First-principles data

aqueous Ge(OH)$_{3}$-SnH$_{3}$ + OH⁻ reaction (Ge–Sn cleavage, GeSn cluster model), 3 additional explicit water molecules, 1 M etchant, associative mechanism by ωB97M-V/C-PCM//B3LYP-D4 (remark: this method missed its lab check) → relative Gibbs energy of the post-reaction complex (25 °C, separated reactants as zero) 10.5 kJ mol⁻¹
the aqueous cleavage of the Ti-O bond of Ti(OH)3-OSi(OH)3 (a cluster model of a silicate of Ti) by H3PO4, 3 further explicit waters, etchant at 1 mol/L, a path on which the metal first binds the new group by ωB97M-V/SMD//B3LYP-D4 (remark: this method missed its lab check; includes the metal's uptake of water; the metal may hold too few waters; forms with a further bridge, which can be much lower, were left out) → relative Gibbs energy of the post-reaction complex (25 °C, separated reactants as zero) 2.9 kJ mol⁻¹
wet-etch step in which aqueous H$_{2}$O$_{2}$ breaks the Si-O bond of the SiO$_{2}$ cluster model Si(OH)F$_{2}$-OSiH$_{3}$ while keeping its own O-O bond, 3 additional explicit water molecules, 1 M etchant, associative mechanism by LC-ωPBE-D3(BJ)/SMD//B3LYP-D4 (remark: this method missed its lab check) → relative Gibbs energy of the post-reaction complex (25 °C, separated reactants as zero) 56.5 kJ mol⁻¹
the aqueous cleavage of the Si-Si bond of Si(SiH3)(OH)2-SiH3 (a cluster model of silicon) by water (helped by F⁻), 3 further explicit waters, etchant at 1 mol/L, associative path by r²SCAN-D4/SMD//B3LYP-D4 (remark: this method missed its lab check) → relative Gibbs energy of the post-reaction complex (25 °C, separated reactants as zero) -102.2 kJ mol⁻¹
H$_{3}$PO$_{4}$-facilitated water attack on cluster-modeled SiO$_{2}$ (SiF$_{3}$-OSiH$_{3}$) with Si-O bond rupture in an aqueous medium, 3 additional explicit water molecules, 1 M etchant, associative mechanism by ωB97M-V/C-PCM//B3LYP-D4 (remark: this method missed its lab check) → relative Gibbs energy of the post-reaction complex (25 °C, separated reactants as zero) 45.9 kJ mol⁻¹
aqueous cleavage of the Si-Si bond of Si(OSiH3)3-SiH3 (a cluster model of silicon under its native oxide) by HF, 3 additional explicit water molecules, 1 M etchant, associative mechanism by PBE0-D3(BJ)/SMD//B3LYP-D4 (remark: this method missed its lab check) → relative Gibbs energy of the post-reaction complex (25 °C, separated reactants as zero) -65.9 kJ mol⁻¹
Si–C bond-breaking reaction between H2O and the organosilicate low-k model compound SiF$_{3}$-CH$_{3}$ in the aqueous phase, 2 additional explicit water molecules, pure water, associative mechanism by LC-ωPBE-D3(BJ)/SMD//B3LYP-D4 (remark: this method missed its lab check) → relative Gibbs energy of the post-reaction complex (25 °C, separated reactants as zero) -56.4 kJ mol⁻¹
the aqueous cleavage of the Ti-O bond of TiF3-OTi(OH)3 (a cluster model of TiO2) by H3PO4, 3 further explicit waters, etchant at 1 mol/L, a path on which the metal first binds the new group by PBE0-D3(BJ)/SMD//B3LYP-D4 (remark: this method missed its lab check; includes the metal's uptake of water; the metal may hold too few waters; forms with a further bridge, which can be much lower, were left out) → relative Gibbs energy of the post-reaction complex (25 °C, separated reactants as zero) -3.1 kJ mol⁻¹
the aqueous cleavage of the Si-H bond of Si(SiH3)(OH)2-H (a cluster model of silicon) by F⁻, 3 further explicit waters, etchant at 1 mol/L, associative path by DLPNO-CCSD(T)/CBS//B3LYP-D4 plus ωB97M-V/SMD solvation (remark: this method missed its lab check) → relative Gibbs energy of the post-reaction complex (25 °C, separated reactants as zero) -66.3 kJ mol⁻¹
the aqueous cleavage of the B-O bond of B(OH)2-OSi(OH)3 (a cluster model of borosilicate glass) by water (helped by F⁻), 3 further explicit waters, etchant at 1 mol/L, associative path by r²SCAN-D4/SMD//B3LYP-D4 (remark: this method missed its lab check) → relative Gibbs energy of the post-reaction complex (25 °C, separated reactants as zero) -8.2 kJ mol⁻¹
Ge–Ge bond scission in the Ge model cluster GeF$_{3}$–GeH$_{3}$ by F⁻(aq), 3 additional explicit water molecules, 1 M etchant, associative mechanism by LC-ωPBE-D3(BJ)/SMD//B3LYP-D4 (remark: this method missed its lab check) → relative Gibbs energy of the post-reaction complex (25 °C, separated reactants as zero) -8.1 kJ mol⁻¹
Si–Si bond scission by NH$_{2}$O⁻ in water for the silicon model cluster Si(SiH$_{3}$)$_{2}$(OH)–SiH$_{3}$, 3 additional explicit water molecules, 1 M etchant, associative mechanism by LC-ωPBE-D3(BJ)/SMD//B3LYP-D4 (remark: this method missed its lab check) → relative Gibbs energy of the post-reaction complex (25 °C, separated reactants as zero) -84.1 kJ mol⁻¹
the aqueous cleavage of the Si-O bond of Si(OH)3-OSi(OH)3 (a cluster model of SiO2) by H2O2 (keeping its O-O bond), 3 further explicit waters, etchant at 1 mol/L, associative path by ωB97M-V/C-PCM//B3LYP-D4 (remark: this method missed its lab check) → relative Gibbs energy of the post-reaction complex (25 °C, separated reactants as zero) 44.5 kJ mol⁻¹
the aqueous cleavage of the Si-Si bond of Si(SiH3)(CH3)(OH)-SiH3 (a cluster model of silicon with carbon) by HF2⁻, 3 further explicit waters, etchant at 1 mol/L, associative path by ωB97M-V/SMD//B3LYP-D4 (remark: this method missed its lab check) → relative Gibbs energy of the post-reaction complex (25 °C, separated reactants as zero) -104.5 kJ mol⁻¹
wet-etch step in which H$_{3}$PO$_{4}$ and H$_{3}$O⁺ in water jointly break the Si-O bond of the SiO$_{2}$ cluster model Si(OSiH$_{3}$)$_{2}$(OH)-OSiH$_{3}$, 3 extra explicit H2O, [preassociated etchant] = 1 M, associative mechanism by LC-ωPBE-D3(BJ)/SMD//B3LYP-D4 (remark: this method missed its lab check) → relative Gibbs energy of the post-reaction complex (25 °C, separated reactants as zero) 27.5 kJ mol⁻¹
aqueous cleavage of the Si-Si bond of SiH-Si across the dimer of a nine-atom cage cut from Si(100) and capped with H (a cluster model of silicon) by F⁻, 3 additional explicit water molecules, 1 M etchant, associative mechanism by ωB97M-V/SMD//B3LYP-D4 (remark: this method missed its lab check) → relative Gibbs energy of the post-reaction complex (25 °C, separated reactants as zero) -26.6 kJ mol⁻¹
the aqueous cleavage of the Ge-O bond of Ge(OH)3-OGeH3 (a cluster model of GeO2) by F⁻, 3 further explicit waters, etchant at 1 mol/L, associative path by ωB97M-V/SMD//B3LYP-D4 (remark: this method missed its lab check) → relative Gibbs energy of the post-reaction complex (25 °C, separated reactants as zero) 23.9 kJ mol⁻¹
the aqueous cleavage of the Si-H bond of Si-H at a corner of a ten-atom cage cut from silicon and capped with H, as on a (111) face (a cluster model of silicon) by F⁻, 3 further explicit waters, etchant at 1 mol/L, associative path by LC-ωPBE-D3(BJ)/SMD//B3LYP-D4 (remark: this method missed its lab check) → relative Gibbs energy of the post-reaction complex (25 °C, separated reactants as zero) 19.0 kJ mol⁻¹
Si–Si bond scission by NH$_{2}$O⁻ in water for the silicon model cluster SiH$_{2}$(SiH$_{3}$)–SiH$_{3}$, 3 additional explicit water molecules, 1 M etchant, associative mechanism by ωB97M-V/C-PCM//B3LYP-D4 (remark: this method missed its lab check) → relative Gibbs energy of the post-reaction complex (25 °C, separated reactants as zero) -69.1 kJ mol⁻¹
the aqueous cleavage of the Si-N bond of SiF-NH at a corner of the cage Si4(NH)6, whose other corners bear H (a cluster model of silicon nitride) by OH⁻, 3 further explicit waters, etchant at 1 mol/L, associative path by ωB97M-V/SMD//B3LYP-D4 (remark: this method missed its lab check) → relative Gibbs energy of the post-reaction complex (25 °C, separated reactants as zero) -113.0 kJ mol⁻¹
the aqueous cleavage of the Si-Si bond of SiH2(OH)-SiH3 (a cluster model of silicon) by OH⁻, 3 further explicit waters, etchant at 1 mol/L, associative path by PBE0-D3(BJ)/SMD//B3LYP-D4 (remark: this method missed its lab check) → relative Gibbs energy of the post-reaction complex (25 °C, separated reactants as zero) -93.9 kJ mol⁻¹
Si–Si bond cleavage in the silicon cluster model Si(OH)$_{3}$-SiH$_{3}$ by OH⁻ in the presence of N(CH$_{3}$)$_{4}$⁺ in aqueous solution, 3 extra explicit H2O, [preassociated etchant] = 1 M, associative mechanism by PBE0-D3(BJ)/SMD//B3LYP-D4 (remark: this method missed its lab check) → relative Gibbs energy of the post-reaction complex (25 °C, separated reactants as zero) -110.9 kJ mol⁻¹
wet-etch step in which H$_{3}$PO$_{4}$ in water breaks the Ge-Cl bond of Ge(OH)$_{3}$-Cl, 3 additional explicit water molecules, 1 M etchant, associative mechanism by LC-ωPBE-D3(BJ)/SMD//B3LYP-D4 (remark: this method missed its lab check) → relative Gibbs energy of the post-reaction complex (25 °C, separated reactants as zero) 15.3 kJ mol⁻¹
the aqueous cleavage of the Si-O bond of Si(OH)3-OZr(OH)3 (a cluster model of a silicate of Zr) by HF2⁻, 3 further explicit waters, etchant at 1 mol/L, associative path by ωB97M-V/SMD//B3LYP-D4 (remark: this method missed its lab check; includes the metal's uptake of water; the metal may hold too few waters; forms with a further bridge, which can be much lower, were left out) → relative Gibbs energy of the post-reaction complex (25 °C, separated reactants as zero) -39.5 kJ mol⁻¹
Ge–O bond rupture in Ge(OH)$_{3}$-OH on reaction with HF in aqueous medium, 3 additional explicit water molecules, 1 M etchant, associative mechanism by r²SCAN-D4/SMD//B3LYP-D4 (remark: this method missed its lab check) → relative Gibbs energy of the post-reaction complex (25 °C, separated reactants as zero) -5.6 kJ mol⁻¹
HF-mediated In–O bond scission in [In(OH)$_{3}$–OSi(OH)$_{3}$]⁻ (In silicate cluster model) in water, 3 additional explicit water molecules, 1 M etchant, pathway in which the metal first binds the incoming group by LC-ωPBE-D3(BJ)/SMD//B3LYP-D4 (remark: this method missed its lab check; includes the metal's uptake of water; the metal may hold too few waters; forms with a further bridge, which can be much lower, were left out) → relative Gibbs energy of the post-reaction complex (25 °C, separated reactants as zero) -12.6 kJ mol⁻¹
bond-breaking attack by aqueous HF, with HCl present, on the Si–O bond of the low-k SiOCH model cluster Si(CH$_{3}$)(OH)$_{2}$–OSiH$_{3}$, 3 extra explicit H2O, [preassociated etchant] = 1 M, associative mechanism by ωB97M-V/SMD//B3LYP-D4 (remark: this method missed its lab check) → relative Gibbs energy of the post-reaction complex (25 °C, separated reactants as zero) 1.7 kJ mol⁻¹
aqueous cleavage of the Si-Si bond of SiH2-SiH2 in the ring SiH2(SiH2)3 (a cluster model of amorphous silicon) by HF, 3 additional explicit water molecules, 1 M etchant, associative mechanism by ωB97M-V/SMD//B3LYP-D4 (remark: this method missed its lab check) → relative Gibbs energy of the post-reaction complex (25 °C, separated reactants as zero) -100.2 kJ mol⁻¹
the aqueous cleavage of the Ge-O bond of Ge(OH)3-OGe(OH)3 (a cluster model of GeO2) by NH2OH (by its O), 3 further explicit waters, etchant at 1 mol/L, associative path by LC-ωPBE-D3(BJ)/SMD//B3LYP-D4 (remark: this method missed its lab check) → relative Gibbs energy of the post-reaction complex (25 °C, separated reactants as zero) 22.4 kJ mol⁻¹
aqueous-phase oxidation of Ga(OH)$_{2}$(H$_{2}$O)-AsH$_{2}$ (a model cluster for GaAs) with H$_{2}$O$_{2}$ at the Ga-As bond, stepwise oxidative pathway, 1 M etchant, 4 added explicit waters by PBE0-D3(BJ)/SMD//B3LYP-D4 (remark: this method missed its lab check; includes the metal's uptake of water; the metal may hold too few waters) → relative Gibbs energy of the post-reaction complex (25 °C, separated reactants as zero) -314.6 kJ mol⁻¹
the aqueous cleavage of the Si-N bond of Si(NH2)2F-NHSiH3 (a cluster model of silicon nitride) by acid hydrolysis with H3O⁺, 4 further explicit waters, etchant at 1 mol/L, associative path by r²SCAN-D4/SMD//B3LYP-D4 (remark: this method missed its lab check) → relative Gibbs energy of the post-reaction complex (25 °C, separated reactants as zero) -110.2 kJ mol⁻¹
HCl-mediated In–P bond scission in the InP model cluster In(OH)$_{2}$(H$_{2}$O)-PH$_{2}$ in water, explicit solvation by 3 extra waters, 1 molar etchant in preassociated form, bond from metal to entering group formed first by LC-ωPBE-D3(BJ)/SMD//B3LYP-D4 (remark: this method missed its lab check; includes the metal's uptake of water; the metal may hold too few waters) → relative Gibbs energy of the post-reaction complex (25 °C, separated reactants as zero) -46.1 kJ mol⁻¹